DFT results

Calculations on the gas-phase reaction PbEt2 → PbEt + Et with r²SCAN-D4//PBE0-D3(BJ) yield an enthalpy of bond dissociation at 298 K of 142.5 kJ mol⁻¹.
With HSE06, we obtain for Hf-site Mo (MoHf) in monoclinic HfO2 (charge 0, spin 1, about C1 symmetry, nucleus: O with 1 Mo at 2.01 Å and 2 Hf at 2.06 to 2.15 Å, 2.01 Å from the atom with the most spin) a Fermi contact hyperfine coupling a_iso of ¹⁷O of -1.41 MHz, a ¹⁷O anisotropic hfi parameter (A∥ − a)/2 of -2.58 MHz, an electric quadrupole interaction constant eQV_zz/h of O-17 of -2.43 MHz, an asymmetry of the EFG tensor of 0.74, a ∫(ρ↑ − ρ↓) dV over the atom's Voronoi cell of 0.051 electrons and a net p-electron spin within the atom's projector augmented-wave sphere of 0.017 electrons.
With ωB97X-D3(BJ), we obtain for gaseous GeCl2(NH3)⁺ (doublet, cation of: amminedichlorogermanium) a distance from the germanium centre to a ligand chlorine atom of 2.101 angstrom, a d(Ge–N) of 2.035 angstrom, a bond angle ∠(Cl–Ge–Cl) of 115 degrees and a chlorine–germanium–nitrogen angle of 100 degrees.
Calculations on the Mo(110)/w-Al0.67Sc0.33N(0001)/Mo(110) capacitor in short circuit (8 cation planes thick, ordered alloy with zigzag chains of the rarer cation, bcc Mo strained to fit the film, abrupt single-domain model, planes counted from the interface that the polarization points away from) with r²SCAN+rVV10 (remark: not checked against measurements) yield a Fermi-level density of states of cation layer 7 of 0.012 per eV per cation and a Fermi-level density of states of cation layer 8 of 0.056 per eV per cation.
With transition-state theory on r²SCAN+rVV10 (no better than guessing on published processes), we obtain for the initial uptake of MoCl5 after the inhibitor pyridine (100 Pa; a full layer wherever it stays) on bare Mo(110) vs. a-HfO2 (6.7 OH/nm²) (p_precursor = 10 Pa) (remark: this method missed its lab check on sticking probabilities; first steps on ideal surfaces, not a film's selectivity; one patch of a glass that a learned potential made; this approach missed its lab check on selectivity; uptake on HfO2 may be too high; uptake on Mo(110) may be too high) a log10[uptake rate on Mo(110) / uptake rate on HfO2] at 250 °C of 0.0 and a log10[uptake rate on Mo(110) / uptake rate on HfO2] at 400 °C of 0.0.
With ωB97X-D3(BJ), we obtain for gaseous V(NEtMe)⁻ (quartet, anion of: (ethylmethylamido)vanadium) a d(V–N) of 1.932 angstrom.
Calculations on Sc-doped wurtzite GaN with Sc on 41.7% of cation sites (film orientation (0001), +1% biaxial strain, single quasi-random Ga28Sc20N48 supercell, mono-domain) with r²SCAN+rVV10 yield a clamped-ion contribution to the piezoelectric constant e33 of -0.79 C/m², an ionic contribution to the piezoelectric coefficient e33 of 3.22 C/m² and an elastic stiffness coefficient C33, clamped-ion contribution of 326 GPa.
Calculations on an adlayer of atomic O on Pt(111) (1.29 nm² cell) with r²SCAN+rVV10//rev-vdW-DF2 (remark: lies above a mixture of thinner and denser layers in rev-vdW-DF2) yield an average formation energy per adsorbate with respect to O2 gas, 12.4 adsorbates/nm² of -0.68 eV and an average formation energy per adsorbate with respect to O2 gas, 13.2 adsorbates/nm² of -0.60 eV.
With HSE06 (partly with r²SCAN force constants) + T-matrix and Boltzmann transport, we obtain for Zn-site Zr (ZrZn) in B4 OZn (q = +2, defect density 1×10²⁰ cm⁻³, without phonon-carrier scattering, orientational average) (remark: the same calculation in r2SCAN missed its lab check on dopants that give free carriers; the defect's scattering is probably a little low; the change in the bonds probably reaches beyond the atoms calculated) a phonon thermal conductivity at 300 K with mean free paths limited to 20 nm by boundary scattering of 9.03 W m⁻¹ K⁻¹, a phonon thermal conductivity at 300 K with mean free paths limited to 100 nm by boundary scattering of 16.1 W m⁻¹ K⁻¹ and a phonon thermal conductivity at 300 K with mean free paths limited to 1000 nm by boundary scattering of 24.6 W m⁻¹ K⁻¹.
Calculations on the etch step Cl2(g) → Cl (on a further Ge) + Cl (on a further Si), with the surface's Ge-Si parted (the first reaction of Cl2 near the Ge-Si dimer bond of (*Si)2(*SiH)GeH) on Si0.5Ge0.5(100)-(2×1), with one H on each dimer atom (at a site where one Ge atom starts bonded to H at 1.54, Si at 2.40, Si at 2.41, Si at 2.44 Å, 1.22 nm² cell) with r²SCAN+rVV10 (remark: one random arrangement of the alloy) yield a Cl-Cl interatomic distance at the saddle point, a bond the reaction breaks of 2.26 angstrom and a lower bound on the imaginary frequency of the transition state of 128 cm⁻¹.
With harmonic transition-state theory on optB88-vdW//rev-vdW-DF2, we obtain for the surface reaction CH2CHC(O)CHCHCCH(ads) + O(ads) → CHCHC(O)CHCHCCH(ads) + OH(ads) on Mo(110) (remark: the same calculation in rev-vdW-DF2 missed its lab check on barriers) a log10(k_f/s⁻¹) at 200 °C, per site at unit coverages of -2.4, a log10(k_f/s⁻¹) at 300 °C, per site at unit coverages of 0.3, a log10(k_f/s⁻¹) at 400 °C, per site at unit coverages of 2.2 and a log10 of the reverse rate coefficient in s⁻¹ per surface site at 300 °C, for unit coverages of the reacting species of 5.3.
With transition-state theory on rev-vdW-DF2//r²SCAN+rVV10, we obtain for bis(ethylcyclopentadienyl)ruthenium adsorbed on a full inhibitor layer of 3-hexyne (bound by hexyne → C6H9* + ½ H2; 3.2 per nm²), less one molecule per cell, on bare Ru(0001) surface (in-plane cell area 1.57 nm², pressure of the gas 10 Pa) (remark: not checked against measurements; with estimated vibrations) a lg θ_eq for molecular adsorption at 250 °C, with no reactions considered of -8.8.
Calculations on the gas-phase dissociative ionization e⁻ + HNEt2 → CH3CH2NHCH2CH2 + H⁺ + 2 e⁻ (parent molecule: diethylamine) with r²SCAN-D4//ωB97X-D3(BJ) yield a reaction threshold energy from thermochemistry at 0 K of 17.68 eV.
Calculations on a Ga atom (bonded to 4 O; 3.93 Å from the defect) at an O vacancy (charge +2; the missing O was bonded to 1 In, 2 Ga and 1 Zn; nearest metals Ga at 1.9 Å, Ga at 2.2 Å, Zn at 2.3 Å, In at 2.7 Å and Ga at 3.0 Å) in amorphous 2:3:1 indium-gallium-zinc oxide with HSE06 on r²SCAN geometries (remark: such values missed their lab check; a learned potential made the glass) yield a ⁷¹Ga QCC (C_Q) of 14.2 MHz.
With HSE06, we obtain for O-site N (NO) in quartz (O2Si) [P3_221, trigonal] (charge 0, spin 1/2, about C1 symmetry, nucleus: O with 2 Si at 1.61 Å, 2.69 Å from the atom with the most spin, the higher in isotropic coupling's size of 2 such) an oxygen-17 hyperfine interaction tensor eigenvalue closest to zero of 2.92 MHz, a principal component of A(¹⁷O) with the second-largest magnitude of 2.97 MHz, a ¹⁷O HFC principal value A_ii (greatest in magnitude) of -15.7 MHz and a core contribution to the ¹⁷O Fermi contact term of 4.91 MHz.
With PBEsol on r²SCAN geometries, we obtain for 1/2[1-10](111) slip in tetragonal AlTi [P4/mmm, tetragonal] (ε_∥ = −2% (biaxial, in-plane, tension positive)) (remark: not checked against measurements) an unstable stacking fault energy γ_usf with relaxation only normal to the slip plane of 905 mJ/m².
Calculations on interstitial Mg in β-Si3N4 [P63/m] (charge +2, no free-carrier scattering, 1e20 defects/cm³, averaged over directions) with HSE06 (partly with r²SCAN force constants) + T-matrix and Boltzmann transport (remark: the same calculation in r2SCAN missed its lab check on dopants that give free carriers; the defect's scattering is probably a little low; this method makes the pure crystal's conductivity far too high; rough, as an atom is too loosely held to be harmonic) yield a phonon thermal conductivity at 300 K with mean free paths limited to 20 nm by boundary scattering of 22.0 W m⁻¹ K⁻¹, a phonon thermal conductivity at 300 K with mean free paths limited to 100 nm by boundary scattering of 51.3 W m⁻¹ K⁻¹ and a phonon thermal conductivity at 300 K with mean free paths limited to 1000 nm by boundary scattering of 100 W m⁻¹ K⁻¹.
Calculations on an O atom (bonded to 2 In and 2 Zn at 1.92 to 2.46 Å) in low-density amorphous structure of InGaZnO4 at 4.75 grams per cubic centimetre (defect-free, melt-quenched sample 2) with LAK on r²SCAN geometries (remark: such values missed their lab check; a learned potential made the glass) yield a ¹⁷O quadrupole coupling constant (C_Q) of 3.40 MHz.
Calculations on gaseous WCl4 (name: tungsten tetrachloride) with B2GP-PLYP-D3(BJ)//ωB97X-D3(BJ) (remark: not checked against measurements) yield a vertical ionization energy of 8.20 eV, an adiabatic ionisation energy of 7.98 eV, a vertical electron affinity of 1.47 eV, an EA (adiabatic) of 2.10 eV and an anion vertical electron detachment energy (VEDE) of 2.74 eV.
Calculations on a regular Si-Si bond near the SiO2/strained-Si0.75Ge0.25(001) interface (lattice-matched in plane to Si) (1.6 Å into the Si0.75Ge0.25 from interface 1, total charge 0, reaction: Si-Si + H2 → Si-H + H-Si) with r²SCAN+rVV10 (remark: one path at one site in one model; not checked against measurements) yield a reverse activation energy of 1.56 eV.
With harmonic transition-state theory on r²SCAN+rVV10//rev-vdW-DF2, we obtain for the reaction (MeCp)* + O* → cyclo[C(CH2)CHCHCHCH]* + OH* on Ir(211) (remark: the same calculation in rev-vdW-DF2 missed its lab check on barriers) a log10(k_f/s⁻¹) at 200 °C, per site at unit coverages of -1.3, a log10(k_f/s⁻¹) at 300 °C, per site at unit coverages of 1.2, a log10(k_f/s⁻¹) at 400 °C, per site at unit coverages of 2.9 and a log10 of the reverse rate coefficient in s⁻¹ per surface site at 300 °C, for unit coverages of the reacting species of -1.6.
With HSE06, we obtain for Fe on Ga's site with added H near the interface of amorphous SiO2 on amorphous InGaZnO4 (model 2) (4.1 Å into the amorphous InGaZnO4 from interface 1) (remark: one site in one model; not checked against measurements) a reaction energy of passivation with H2 as the atomic reservoir, E_F at midgap of amorphous InGaZnO4 (negative if exothermic) of -1.93 eV.
Calculations on a surface Al atom (bonded to 6 Ru and Al, and to N of the adsorbate; level with the adsorbate-free surface's top heavy atom) beside reacted NF3 (split into N (on Al and Ru) and 3 × F (on Al and Ru)) on clean (110)-oriented RuAl surface (coverage = 1.00/nm2) with PBEsol ΔSCF on r²SCAN+rVV10 geometries (remark: its lab check passed, but had no case like this; other products may be lower) yield an Al 2p3/2 binding energy shift relative to the substrate peak of 0.61 eV.
With LAK on r²SCAN geometries, we obtain for an O atom (neighbours Ga at 1.84 Å (which has 4 O), Ga at 1.89 Å (3 O), Ga at 2.13 Å (4 O); 2.36 Å from the defect) at an O vacancy holding one H (charge 0; as H on metal; the missing O was bonded to 3 Ga; nearest metals Ga at 1.6 Å, Ga at 1.9 Å, Ga at 2.3 Å, Ga at 3.4 Å and Ga at 3.6 Å) in amorphous ternary oxide containing indium and gallium in a mole ratio of 1 to 5 (remark: not checked against measurements; a learned potential made the glass; this form is never the stable one in HSE06) a contact hyperfine parameter for O-17 of -47.7 MHz, a ¹⁷O HFC tensor principal value of least magnitude of -36.0 MHz, a ¹⁷O hyperfine coupling A_yy (intermediate-magnitude principal value) of -36.2 MHz and a largest-magnitude principal component of the oxygen-17 hyperfine interaction of -71.0 MHz.